DFT results

Crystal	Space group	Theory	Remark	me* [m_0]
VNbGa₄P₂O₁₆	No. 82	HSE06	doubtful	6.33